Simulation summary

## beta-silicon nitride, aluminum atom occupying a silicon lattice site, charge 0, spin 1/2, about Cs symmetry, nucleus: Si with 4 N at 1.69 to 1.76 Å, 3.45 Å from the atom with the most spin, mean of 2 alike
PBEsol on HSE06 geometries results
atomic spin population (Voronoi partitioning): 0.001 electrons

## diamond cubic silicon (Fd3̄m), pair made of carbon in an interstitial position and nitrogen in an interstitial position, charge 0, spin 1/2, about Cs symmetry, nucleus: Si with 1 C at 1.79 Å and 3 Si at 2.33 to 2.39 Å, 1.79 Å from the atom with the most spin
PBEsol on HSE06 geometries results
atomic spin population (Voronoi partitioning): 0.026 electrons

## hafnium oxide (Pca2₁), hafnium–oxygen divacancy, charge -3, spin 1/2, on the O site with 3 Hf at a mean 2.10 Å, about C1 symmetry, nucleus: Hf with 6 O at 2.02 to 2.24 Å, with the most spin
r²SCAN on HSE06 geometries results
remark: the electron may be partly the host's own
atomic spin population (Voronoi partitioning): 0.327 electrons

## α-quartz silica, pair made of an aluminum atom occupying a silicon lattice site and a carbon atom occupying a silicon lattice site, charge +1, spin 1, about C1 symmetry, nucleus: Si with 4 O at 1.59 to 1.68 Å, 4.41 Å from the atom with the most spin
DD-PBE0 on HSE06 geometries results
atomic spin population (Voronoi partitioning): -0.011 electrons

## sinoite (disilicon dinitride oxide), oxygen divacancy, charge -1, spin 1/2, about Cs symmetry, nucleus: Si with 1 O at 1.64 Å and 3 N at 1.72 to 1.73 Å, 3.07 Å from the atom with the most spin, mean of 2 alike
PBEsol on HSE06 geometries results
atomic spin population (Voronoi partitioning): 0.013 electrons

## zinc-blende InP (F-43m), interstitial P, charge +2, spin 1/2, about C3v symmetry, nucleus: In with 4 P at 2.54 to 2.63 Å, 3.42 Å from the atom with the most spin, mean of 3 alike
PBEsol on HSE06 geometries results
remark: this charge is never the stable one
atomic spin population (Voronoi partitioning): 0.020 electrons

## zinc-blende GeSi, pair made of a boron atom occupying a germanium lattice site and a missing silicon atom, an ordered alloy, charge -1, spin 1, about C3v symmetry, nucleus: Ge with 4 Si at 2.40 to 2.41 Å, 4.08 Å from the atom with the most spin, mean of 3 alike
PBEsol on HSE06 geometries results
remark: the ground state is unsure
atomic spin population (Voronoi partitioning): 0.025 electrons

## cubic yttrium oxide, oxygen divacancy, charge -1, spin 1/2, about C2 symmetry, nucleus: Y with 4 O at 2.31 to 2.34 Å, with the most spin
DD-PBE0 on HSE06 geometries results
atomic spin population (Voronoi partitioning): 0.325 electrons

## 4H-silicon carbide, missing silicon atom, 4H polytype, charge -2, spin 1, on the quasi-cubic site of Si, about Cs symmetry, nucleus: C with 3 Si at 1.82 Å, 3.37 Å from the atom with the most spin, mean of 2 alike
r²SCAN on HSE06 geometries results
remark: not fully relaxed
atomic spin population (Voronoi partitioning): 0.503 electrons

## InGaZnO4 (P2/m), Fe on Ga's site, Ga and Zn ordered in rows, charge +1, spin 2, about Cs symmetry, nucleus: Zn with 4 O at 1.97 to 2.00 Å, 3.33 Å from the atom with the most spin, mean of 2 alike
r²SCAN on HSE06 geometries results
atomic spin population (Voronoi partitioning): 0.010 electrons

## monoclinic zirconia, arsenic atom occupying a zirconium lattice site, charge -2, spin 1/2, about C1 symmetry, nucleus: O with 3 Zr at 2.05 to 2.16 Å, 2.42 Å from the atom with the most spin
r²SCAN on HSE06 geometries results
remark: this charge is never the stable one
atomic spin population (Voronoi partitioning): 0.041 electrons

## HZO (Pc), iron atom occupying a hafnium lattice site, polar orthorhombic phase, Hf and Zr in alternate (001) planes, charge 0, spin 3, about C1 symmetry, nucleus: Hf with 7 O at 2.02 to 2.31 Å, 4.0 Å from the atom with the most spin
HSE06 results
remark: a lower, rearranged state exists
atomic spin population (Voronoi partitioning): -0.009 electrons
N_d↑ − N_d↓ in the atom's PAW sphere: -0.009 electrons